Calculated properties

r²SCAN+rVV10 predicts that the band of the Ru-C stretch of CH2 bonded to C and Ru (mixed with the skeletal bend at CH bonded to two C, Pt and Ru; one mode per cell) at the reacting site after the step Pt(MeCp)Me3 → C9H15Pt* + H* (Pt(MeCp)Me3 dissociates at a C-H bond of the ring's methyl) on uncovered (0001) face of ruthenium (1.0 nm² cell) (remark: not checked against measurements; the product may have lower forms) has a per-cell infrared absorption intensity for light polarized normal to the surface of 17 km/mol.